With HSE06 hybrid DFT, we obtain for the (101) surface of VPt4 (space group I4/m) (9.8 Å film) (remark: doubtful: it includes the strain energy of another functional's geometry) a surface formation energy of 2.37 J m-2.

With GGA-PBEsol, we obtain for the (100) surface of HfFeP (space group Pnma) (12.4 Å film) a surface formation energy of 2.72 J m-2.

With HSE06 hybrid DFT, we obtain for the (110) surface of Ti7Mn2 (space group C2/m) (11.5 Å film) (remark: doubtful: it includes the strain energy of another functional's geometry) a surface formation energy of 2.39 J m-2.

Calculations on the (100) surface of Ba3Sn2 (space group P43212) (9.8 Å film) with r2SCAN meta-GGA yield a surface formation energy of 0.60 J m-2.

Calculations on the (100) surface of ScIn2AlN4 (space group I-4) (9.6 Å film) with r²SCAN+D3(BJ) yield a surface formation energy of 3.20 J m-2.

Calculations on the (100) face of MgTiNi (space group P4/nmm) (t_film = 4.5 Å) with EAM (force field) yield a surface formation energy of 1.13 J m-2.

Calculations on the (110) face of CuGaOS (space group P2₁/c) (t_film = 8.9 Å) with WC (remark: doubtful: it includes the strain energy of another functional's geometry) yield a surface formation energy of 0.36 J m-2.

With HSE06 hybrid DFT, we obtain for the (100) face of HfAsP (space group P4/nmm) (t_film = 7.2 Å) (remark: doubtful: it includes the strain energy of another functional's geometry) a surface formation energy of 1.55 J m-2.

With PET-OMAD-S (machine-learned potential), we obtain for the (010) face of Zr₂Ta₃Ge₄ (space group P2₁/c) (t_film = 13.9 Å) a surface formation energy of 2.22 J m-2.

With r²SCAN+rVV10, we obtain for the (101) face of YMn₂Ga₄ (space group I4/mmm) (t_film = 4.0 Å) a surface formation energy of 1.23 J m-2.

With PET-OMat-S (machine-learned potential), we obtain for the (110) face of TiNbMnRu (space group P4mm) (t_film = 19.3 Å) a surface formation energy of 2.45 J m-2.

With vdW-DF-cx, we obtain for the (110) face of RhNiCuZn (space group F4̄3m) (t_film = 4.1 Å) (remark: doubtful: it includes the strain energy of another functional's geometry) a surface formation energy of 2.22 J m-2.

Calculations on the (101̄0) face of PdNiGe (space group P6̄2m) (t_film = 5.4 Å) with GGA-PBEsol yield a surface formation energy of 1.76 J m-2.

Calculations on the (101̄1) face of Mg₃Ni₂In₂ (space group R3̄m) (t_film = 11.5 Å) with r²SCAN+rVV10 (remark: doubtful: it includes the strain energy of another functional's geometry) yield a surface formation energy of 1.13 J m-2.

Calculations on the (112̄0) face of MgCuAs (space group P6₃mc) (t_film = 6.1 Å) with HSE06 hybrid DFT (remark: doubtful: it includes the strain energy of another functional's geometry) yield a surface formation energy of 0.81 J m-2.

With r2SCAN meta-GGA, we obtain for the (110) face of TiNbWAl (space group P4mm) (t_film = 4.6 Å) a surface formation energy of 2.35 J m-2.